Compound; System; Method; Remark; Standard Gibbs energy difference (products − reactants) at 25 °C [kJ mol⁻¹]
aqueous conversion of [Ag(C2HO4)(H2O)2] (distorted T-shaped, singlet, ligand bound by 1 carboxyl O, protonated at carboxyl O) to [Ag(C2HO4)(H2O)] (linear, singlet, ligand bound by 1 carboxyl O, protonated at carboxyl O); "balanced by liquid water; ligand, in any protonation state: oxalate"; ωB97M-V/SMD//B3LYP-D4 with no outer waters; not checked against measurements; -1.2
aqueous conversion of [Y(SO4)2(H2O)7]⁻ (capped square antiprismatic, singlet, ligand bound by 2 sulfuryl O) to [Y(SO4)2(H2O)6]⁻ (dodecahedral, singlet, ligand bound by 2 sulfuryl O); "balanced by liquid water; ligand, in any protonation state: sulfate"; LC-ωPBE-D3(BJ)/SMD//B3LYP-D4 with no outer waters; not checked against measurements; -8.0